First-principles data

| compound | system | functional | remark | result |
|---|---|---|---|---|
| O* on Cu(100) | O coverage 5.1 atoms/nm² (3 per cell), most weakly bound adatom at its most stable site, the rest staying adsorbed | rev-vdW-DF2 | - | max. host atom displacement (combined effect of all O in the cell) 0.32 Å; substrate deformation energy per supercell caused by all its O atoms 0.50 eV |
| S* on Ti(0001) | S coverage 1.9 atoms/nm², lowest-energy site | rev-vdW-DF2 | magnetic, but relaxed without spin | maximum host-atom displacement Δr<sub>max</sub> 0.32 Å; elastic energy of the host crystal 0.28 eV |
| atomic S on the stepped (211) facet of Ir | S coverage 1.4 atoms/nm², lowest-energy site | rev-vdW-DF2 | - | maximum host-atom displacement Δr<sub>max</sub> 0.10 Å; elastic energy of the host crystal 0.20 eV |
| transition state of N penetration into the Si-terminated tetragonal WSi<sub>2</sub>(112) surface | most weakly held atom of an adsorbed N layer, 4.8 atoms per nm² (4 per cell), remainder left on the surface, between the shallow (≤ 2.15 Å) and deeper (2.15–4.3 Å) minima, both lowest-energy sites | rev-vdW-DF2 | - | max. host atom displacement (combined effect of all N in the cell) 0.33 Å; substrate deformation energy per supercell caused by all its N atoms 2.17 eV |
| subsurface F interstitial in TiSi(210) (Si/Ti termination) | axes b < c < a, 1.0 F atoms/nm², most stable site up to 2.15 Å deep | rev-vdW-DF2 | a host atom moved far off its site | maximum host-atom displacement Δr<sub>max</sub> 1.26 Å; elastic energy of the host crystal 1.52 eV |
| subsurface hydrogen occupying an interstitial position in Si-terminated PtSi(011) | lattice axes b < a < c, H coverage 10.1 nm⁻² (8 atoms per cell), most weakly bound adatom in its most stable site between 2.37 and 4.73 Å deep, other adatoms remaining on the surface | rev-vdW-DF2 | - | max. host atom displacement (combined effect of all H in the cell) 0.38 Å; substrate deformation energy per supercell caused by all its H atoms 0.67 eV |
| subsurface interstitial N under the ferromagnetic Co(0001) surface | the most weakly bound atom of an adsorbed layer of 4.2 N atoms/nm² (2 per cell), with the others left on the surface, most stable site up to 2.15 Å deep | rev-vdW-DF2 | - | max. host atom displacement (combined effect of all N in the cell) 0.19 Å; substrate deformation energy per supercell caused by all its N atoms 0.71 eV |
| C/Al<sub>3</sub>Ta(110) (Al-terminated surface) | C coverage 1.4 atoms/nm², lowest-energy site | rev-vdW-DF2 | - | maximum host-atom displacement Δr<sub>max</sub> 0.23 Å; elastic energy of the host crystal 0.39 eV |
| atomic C on the stepped (10-15) facet of Ru | C coverage 1.0 atoms/nm², lowest-energy site | rev-vdW-DF2 | - | maximum host-atom displacement Δr<sub>max</sub> 0.10 Å; elastic energy of the host crystal 0.17 eV |
| interstitial fluorine impurity just beneath the (100) face of molybdenum | energetically most favourable site up to 2.15 Å into the slab, at 1.3 F atoms per square nanometre | rev-vdW-DF2 | - | maximum host-atom displacement Δr<sub>max</sub> 0.96 Å; elastic energy of the host crystal 2.29 eV |
| subsurface F interstitial in IrAl(110) (Al/Ir termination) | F coverage 5.9 atoms/nm² (3 per cell), most weakly bound atom at its most stable site 2.15–4.3 Å below the surface, the rest staying adsorbed | rev-vdW-DF2 | a whole plane shifted sideways, so it may depend on the slab's size; metastable, as a structure with a displaced host atom lies over 1 eV lower | max. host atom displacement (combined effect of all F in the cell) 0.79 Å; substrate deformation energy per supercell caused by all its F atoms 4.22 eV |
| subsurface interstitial N under the Al/Rh-terminated RhAl(110) surface | 1.3 N atoms/nm², most stable site 2.15 to 4.3 Å deep | rev-vdW-DF2 | - | maximum host-atom displacement Δr<sub>max</sub> 0.41 Å; elastic energy of the host crystal 1.05 eV |